Computed values

additional indium atom in the amorphous Ta₃₆Si₁₄N₅₀ matrix, relaxed from the largest voids, site-averaged / r²SCAN (remark: not checked against measurements; a learned potential made the glass; the glass settled further at some sites) / insertion energy relative to bulk In: 1.59 eV
one additional Zn atom in an amorphous SiOₓ network with x = 1.75, q = 0, ensemble mean over amorphous models, lowest-energy site in each / r²SCAN (remark: not checked against measurements; the glass is a bond-switching model) / insertion energy relative to bulk Zn: 1.35 eV / solution energy (atomic Zn reference): -0.12 eV
amorphous Si4O5N2, one CO2 molecule, at one cell's lowest site, centred 2.72 Å from the nearest atom of the undisturbed glass, closest contact C to O 2.74 Å / PBE0-D3(BJ) on r2SCAN+rVV10 geometries (remark: not checked against measurements; a learned potential made the glass; for the intact gas, which may also react with the glass) / energy of solution from the gas phase (negative if energetically favourable): -0.43 eV
glassy SiO_x at x = 1.75 (Si₄₀O₇₀ structural model), one H2 molecule, lowest-energy site in one cell, centered 3.08 Å from the nearest atom of the pristine glass, shortest contact H–O 2.73 Å / rev-vdW-DF2 on r2SCAN+rVV10 geometries (remark: not checked against measurements; the glass is a bond-switching model) / energy of solution from the gas phase (negative if energetically favourable): -0.14 eV
Al3Sc (space group Pm-3m), I trapped at a vacancy of Al, I next to 4 Sc and 8 Al, including the vacancy's formation, I taken from I2 gas, removed Al referred to the pure element / r2SCAN+rVV10 on rescaled r2SCAN geometries (remark: not checked against measurements) / solution energy E_sol excluding zero-point energy: 2.85 eV / dissolution energy with r2SCAN zero-point correction: 2.86 eV
hexagonal AlTa₂C (space group P6₃/mmc), interstitial Ru / optB86b-vdW on r2SCAN geometries (remark: not checked against measurements) / E_sol(Ru) vs. bulk Ru: 1.39 eV
orthorhombic TiSi₂ (space group Fddd), Pt substituting for Ti, element-rich limits at μi = μi(pure element) or where a vacancy formation energy reaches zero, other compounds neglected / RPBE on r2SCAN geometries (remark: not checked against measurements) / heat of solution of bulk platinum at the Ti-rich limit: 1.18 eV / heat of solution of bulk platinum at the Si-rich limit: -0.37 eV
hexagonal Ta₅N₆ (space group P6₃/mcm), interstitial Cu / r²SCAN (remark: not checked against measurements; the ideal crystal is unstable in this method) / E_sol(Cu) vs. bulk Cu: 2.71 eV